At the PET-OMat-S (machine-learned potential) level, the Ge5STe4 (010) surface (space group Cm) (film thickness 4.1 Å) shows a surface energy per unit area of 0.2 J/m².
According to DFT-PBEsol, the TiCrN2 (110) surface (space group P4/mmm) (film thickness 8.3 Å) has a surface energy per unit area of 1.4 J/m².